HfS2 (P-3m1) with P on 1.04% of the S sites (3.1×10²⁰ cm⁻³), bulk layered compound, periodic impurities in the neutral charge state, lattice vectors from r2SCAN+rVV10 before doping, SOC off / r2SCAN on r2SCAN+rVV10 geometries (remark: not checked against measurements) / calculated average minority-spin P p-level energy in the gap above the valence-band edge: 0.50 eV / calculated E_min − E_VBM of the minority-spin P p in-gap band: 0.47 eV / calculated top of the minority-spin P p impurity band in the band gap, measured from the valence band maximum: 0.53 eV / occupancy of the minority-spin in-gap P p level: 0.0 % / share on P of the minority-spin P p level in the gap: 32 %